DFT results

Q: What does r2SCAN+rVV10 give for HSbSr2 [P4/nmm, tetragonal]?
A: The maximum phonon frequency is 992 cm⁻¹, the highest zone-centre LO frequency is 992 cm⁻¹, the first moment of the normalized phonon density of states is 288 cm⁻¹, the Θ_D from the first moment of the phonon DOS is 553 K, the largest phonon DOS gap is 589 cm⁻¹ and the energy of zero-point lattice vibrations is 53.6 meV per atom.

Q: What does r²SCAN give for monoclinic La2O5Si?
A: The maximum phonon frequency is 1024 cm⁻¹, the highest zone-centre LO frequency is 1023 cm⁻¹, the first moment of the normalized phonon density of states is 375 cm⁻¹, the Θ_D from the first moment of the phonon DOS is 720 K, the largest phonon DOS gap is 277 cm⁻¹ and the energy of zero-point lattice vibrations is 69.8 meV per atom.